Computed values

At the GGA-PBEsol level, a 2D sheet of Bi$_3$SbTe$_6$ (+0.8% biaxial strain in its plane) shows a ΔE vs. the undeformed cell of 0.902 meV/atom and a mean normal membrane stress (tension positive) of 0.566 N/m. According to PET-OMat-S (machine-learned potential), Sc$_3$In$_2$Al$_3$N$_8$ in C2/m, #12 (+1.12% shear strain between [100] and [010]) has a ΔE vs. the undeformed cell of 0.653 meV/atom and a shear stress of 1.750 GPa. At the DFT-LDA level, 2H-SiC in P63mc (+2% biaxial strain in the (11-20) plane) shows a ΔE vs. the undeformed cell of 14.29 meV/atom and an average of the two in-plane principal stresses (tension taken as positive) of 11.00 GPa. At the PET-OMat-S (machine-learned potential) level, Pb4SSeTe2 in C2/m (+0.75% uniaxial strain along [100]) shows a ΔE vs. the undeformed cell of 0.237 meV/atom and a uniaxial stress (tension positive) of 0.292 GPa.